According to r2SCAN, HfAuAl intermetallic (P6̄2m, #189) (remark: metallic, and in good metals electrons carry most of the heat) has a Pugh's ratio B/G of 2.00, a compressional wave velocity of 4.56 km s⁻¹, a sound velocity vT (shear mode) of 2.50 km s⁻¹, an average elastic wave velocity vm of 2.79 km s⁻¹, a characteristic Debye temperature Θ of 316 K and a lower limit of lattice thermal conductivity of 0.77 W/mK. According to r2SCAN, ScNi₅Al₇ intermetallic (Imm2, #44) has an interband imaginary permittivity ε″ at 3 eV of 14 and an interband imaginary permittivity ε″ at 5 eV of 10. According to r2SCAN, Ba₂ZnIn₃ intermetallic (Cm, #8) has an average QTAIM charge of Ba of 1.17 e, an average QTAIM charge of Zn of -0.45 e and an average QTAIM charge of In of -0.63 e. At the HSE06 level, Sr2Mg3H10 (C2/m) shows a calculated min. direct gap of 4.17 eV and a calculated energy gap including spin-orbit interaction of 3.87 eV.